[r²SCAN] BaHf3N4 [P63/mmc, No. 194], bismuth at the hafnium position (Bi(Hf)) (site 2 of 2), on 1 of 18 sublattice sites (remark: doubtful): substitution energy = 6.48 eV
[PET-OMat-S (machine-learned potential)] V8Ru [I4/mmm, No. 139], chromium at the vanadium position (Cr(V)) (next to 2 Ru and 6 V), on 1 of 24 sublattice sites: substitution energy = 0.14 eV
[PET-OMat-S (machine-learned potential)] Ta2Rh5Ni [Pbam, No. 55], platinum at the nickel position (Pt(Ni)), on 1 of 4 sublattice sites: substitution energy = -0.63 eV
[r²SCAN+SOC] Al8Si [I4/mmm, No. 139], thallium at the aluminum position (Tl(Al)) (next to 10 Al and 2 Si), on 1 of 64 sublattice sites (remark: doubtful: it includes the strain energy of another functional's geometry): substitution energy = 1.60 eV
[HSE] Bi2Se3O10 [C2/c, No. 15], manganese at the selenium position (Mn(Se)) (3-fold site), on 1 of 6 sublattice sites: substitution energy = -1.25 eV
[HSE] Li2CaHfF8 [I-4, No. 82], zinc at the lithium position (Zn(Li)) (site 2 of 2), on 1 of 4 sublattice sites: substitution energy = 5.12 eV
[HSE] CrB-type YSi [Cmcm, No. 63], lanthanum at the yttrium position (La(Y)), on 1 of 16 sublattice sites: substitution energy = 0.48 eV
[r²SCAN+D3(BJ)-ATM] wolframite InNbO4, lanthanum at the niobium position (La(Nb)), on 1 of 4 sublattice sites: substitution energy = 4.57 eV
[BEEF-vdW] HfSnS3Se [P-1, No. 2], nitrogen at the sulfur position (N(S)) (site 1 of 3), on 1 of 12 sublattice sites (remark: doubtful: it includes the strain energy of another functional's geometry): substitution energy = 2.89 eV
[r²SCAN] BaZrAs2O8 [P-3, No. 147], silicon at the arsenic position (Si(As)), on 1 of 6 sublattice sites: substitution energy = -2.48 eV
[HSE] paramontroseite VO2, chromium at the vanadium position (Cr(V)), on 1 of 8 sublattice sites: substitution energy = 1.23 eV
[LDA] γ-GeSe [P63mc, No. 186], gold at the germanium position (Au(Ge)) (site 1 of 2), on 1 of 16 sublattice sites (remark: doubtful: it includes the strain energy of another functional's geometry): substitution energy = 0.59 eV
[HSE] TaRuCoAl [F-43m, No. 216], zinc at the aluminum position (Zn(Al)), on 1 of 8 sublattice sites: substitution energy = 1.42 eV
[r²SCAN] Na2PtS2 [Cmc21, No. 36], tellurium at the sulfur position (Te(S)) (7-fold site), on 1 of 12 sublattice sites: substitution energy = 0.90 eV
[r²SCAN] Hf3NiSi3 [C2/m, No. 12], germanium at the silicon position (Ge(Si)) (next to 7 Hf, 1 Ni and 1 Si), on 1 of 18 sublattice sites: substitution energy = 0.39 eV
[r²SCAN-L] W2MoGe3Si3 [Fmm2], Ga substituting for Si (next to 1 Ge, 4 Mo, 4 Si and 1 W), 1 in 12 (remark: doubtful: it includes the strain energy of another functional's geometry): substitution energy = 0.31 eV
[MS1] HfPtGa [P-62c], Sc substituting for Hf, 1 in 12 (remark: doubtful: it includes the strain energy of another functional's geometry): substitution energy = -0.34 eV
[r²SCAN] Ca3VN3 [Cmcm, No. 63], lead at the vanadium position (Pb(V)), on 1 of 4 sublattice sites: substitution energy = 4.71 eV
[PET-OMat-S (machine-learned potential)] BaInSnH [P3m1, No. 156], silicon at the indium position (Si(In)), on 1 of 9 sublattice sites: substitution energy = 0.57 eV
[HSE] Pt2Si [I4/mmm], Pb substituting for Pt, 1 in 16: substitution energy = 4.46 eV
[rev-vdW-DF2] Ga2S2Te, iodine at the tellurium position (I(Te)) in a sheet, on 1 of 12 sublattice sites (remark: doubtful: it includes the strain energy of another functional's geometry): substitution energy = -0.85 eV
[GGA-PBEsol] Mg3MnO4 [Cmmm], Ni substituting for Mn, 1 in 8: substitution energy = 1.16 eV
[GGA-PBEsol] ZrPdAl5 [P4/mmm, No. 123], platinum at the palladium position (Pt(Pd)), on 1 of 4 sublattice sites: substitution energy = -0.57 eV
[r²SCAN+SOC] TaNbSi2P2 [P4mm, No. 99], sulfur at the phosphorus position (S(P)) (next to 4 Nb, 4 P and 1 Ta), on 1 of 16 sublattice sites: substitution energy = -0.19 eV
[r²SCAN] Cu2ZnGeTe4 [I-4], Ca substituting for Cu (site 2 of 2), 1 in 8: substitution energy = -1.71 eV
[r²SCAN] Ag3InAl2Se6 [I-4], Cd substituting for Al (site 3 of 3), 1 in 4: substitution energy = 1.82 eV
[HSE] TiMo2Si2C5 [R3m, No. 160], tungsten at the titanium position (W(Ti)), on 1 of 4 sublattice sites: substitution energy = 1.22 eV
[OFR2] TiMo3Se7Te [P1, No. 1], chlorine at the selenium position (Cl(Se)) (site 3 of 7), on 1 of 14 sublattice sites (remark: doubtful: it includes the strain energy of another functional's geometry): substitution energy = 0.10 eV
[HSE] MgCdZn2Te4 [P3m1, No. 156], selenium at the tellurium position (Se(Te)) (next to 4 Zn), on 1 of 16 sublattice sites: substitution energy = -0.22 eV
[GGA-PBEsol] ε-TaN [P-62m, No. 189], hydrogen at the nitrogen position (H(N)), on 1 of 18 sublattice sites: substitution energy = 3.67 eV
[HSE] RhSn2 [I4/mcm, No. 140], silver at the rhodium position (Ag(Rh)), on 1 of 8 sublattice sites (remark: doubtful): substitution energy = 1.99 eV
[HSE] Sr3CaFe4O12 [Amm2, No. 38], potassium at the strontium position (K(Sr)) (site 3 of 3), on 1 of 6 sublattice sites: substitution energy = 4.89 eV